Computed values

With ωB97M-V//r2SCAN+rVV10, we obtain for the vacancy left by removing a top Ga atom (originally bonded to 5 F) and 3 F on GaF3(01-12) at its fivefold site (2.01 nm² cell) (remark: not checked against measurements) a change in energy once the other metal atoms can change sites of -0.34 eV.
Calculations on the vacancy left by removing a top Pd atom (originally bonded to 4 Cl) and 2 Cl on α-PdCl₂ (110) surface (A = 1.55 nm² per surface cell) with rev-vdW-DF2//r2SCAN+rVV10 (remark: not checked against measurements) yield a change in energy once the other metal atoms can change sites of -1.23 eV.
With HSE06-D3(BJ)//r2SCAN+rVV10, we obtain for the vacancy left by removing a top Ga atom (originally bonded to 3 F and 2 O) and 3 F on fluorinated β-Ga2O3(010), with 11.6 F per nm² (1.37 nm² cell) (remark: not checked against measurements; the surface is metastable, as it has a lower form) a change in energy once the other metal atoms can change sites of -1.05 eV.